Calculated properties

compound  space group  case  method  average volume per atom [Å^3/atom]
TlH3Cu2S2O10  C2/m, No. 12  -  r2SCAN  11.1
Mn2FeAs  F-43m, No. 216  +3% (110) biaxial strain  LDA  11.3
Ti3TaC3  Cmcm, No. 63  -  HISS  11.4
BaCaCo2O8  C2  -  CHGNet 0.3.0 (machine-learned potential)  13.7
Nb3W2  I4/mmm  -  r²SCAN+SOC  17.0
ordered Al0.25In0.25Ga0.5P0.25Sb0.75  P1, No. 1  -  PBEsol  27.9
NbVRu4Zn2  P4/mmm, No. 123  ε_[110] = -0.5%, uniaxial  optPBE-vdW  14.4
Ti5In  Cmmm, No. 65  -  MS-PBEl  18.0